Calculated properties

* 2H-MoSe2 (P63/mmc) with P on 1.56% of the Se sites (5.0×10²⁰ cm⁻³), bulk layered crystal, periodic array of neutral dopants, at the undoped r2SCAN+rVV10 lattice, no spin-orbit coupling: LAK on r2SCAN+rVV10 geometries (remark: not checked against measurements; the sampled k-points may miss some valleys) εv − εF for the undoped host with a jellium background at matched hole concentration 0.243 eV
* low-density a-InGaZnO4 containing one V_O, ρ = 5.24 g cm⁻³: DD-PBE0 + transition-state theory with r2SCAN prefactors (remark: a learned potential made the glass; not checked against measurements) sample-to-sample spread (σ) of the diffusion activation energy Ea, q = +2, over 100–400 °C 0.26 eV